Computed values

At the r2SCAN level, SnGa$_4$Mg$_2$GeN$_8$ (space group No. 38) (remark: doubtful) shows a hole mass (harmonic mean over directions) of 1.238 m_e.
According to r2SCAN, SrCa8Bi6 (space group R-3) has a hole mass (harmonic mean over directions) of 0.234 m_e.
At the r2SCAN level, Mg2Zn8Se2Te5S3 (space group Pm) shows a hole mass (harmonic mean over directions) of 0.335 m_e and an energy of mixing from MgZn4SeTe4 and MgZn4SeS4 in the R3m structure of 18.42 meV/atom.
According to HISS, PdRbCsH$_4$ (space group No. 119) (remark: doubtful) has a hole mass (harmonic mean over directions) of 7.954 m_e.
At the rev-vdW-DF2 level, Sn$_6$Se$_{11}$S (space group No. 8) (remark: doubtful) shows a hole mass (harmonic mean over directions) of 0.840 m_e.
According to PBEsol, Al$_2$Ag$_2$STe$_3$ (space group No. 1) has a hole mass (harmonic mean over directions) of 0.267 m_e.
At the PBEsol level, Zn$_2$Cd$_2$Mg$_2$Se$_5$S (space group No. 5) shows a hole mass (harmonic mean over directions) of 0.322 m_e, a shear modulus (Hill average) of 18.78 GPa, a Young's modulus (Hill average) of 50.70 GPa, a highest zone-centre vibration of the computed cell of 328.8 cm⁻¹, an energy of mixing from MgCdZnS3 and MgCdZnSe3 in the Imm2 structure of -0.451 meV/atom and a Poisson's ratio (Hill average) of 0.350.
At the r2SCAN+D3(BJ) level, a two-dimensional crystal of ordered MoS0.5Se0.5Te (space group Cm) (1 monolayer) (remark: doubtful) shows a hole mass (harmonic mean over directions) of 1.318 m_e.
At the r2SCAN+rVV10 level, MgAs$_3$P (space group No. 7) shows a hole mass (harmonic mean over directions) of 0.306 m_e and a median energy of the optical transitions of 4.078 eV.
According to HSE06, Fr3HBr2 (space group P-3m1) (remark: doubtful) has a hole mass (harmonic mean over directions) of 6.799 m_e.
According to HLE16, AgScFr$_2$Cl$_6$ (space group No. 225) (remark: doubtful) has a hole mass (harmonic mean over directions) of 1.244 m_e.
At the revTPSS level, CoNbSi (space group No. 216) shows a hole mass (harmonic mean over directions) of 0.573 m_e.
At the mBEEF level, MgZnSiO4 (space group P2/m) (remark: doubtful) shows a hole mass (harmonic mean over directions) of 2.587 m_e.
At the rev-vdW-DF2 level, a freestanding sheet of Ga$_2$In$_2$SSe$_3$ (space group No. 6) (1 layer) (remark: doubtful) shows a hole mass (harmonic mean over directions) of 3.258 m_e.
According to r2SCAN+D3(BJ), a freestanding sheet of CdAt$_2$ (space group No. 166) (4 layers) has a hole mass (harmonic mean over directions) of 0.539 m_e.
At the r2SCAN level, Zn$_2$HgMgS$_4$ (space group No. 8) shows a hole mass (harmonic mean over directions) of 0.627 m_e, a shear modulus (Hill average) of 24.07 GPa, a Young's modulus (Hill average) of 64.41 GPa, a Poisson's ratio (Hill average) of 0.338, a longitudinal speed of sound in a polycrystal of 4.626 km/s and a transverse speed of sound in a polycrystal of 2.287 km/s.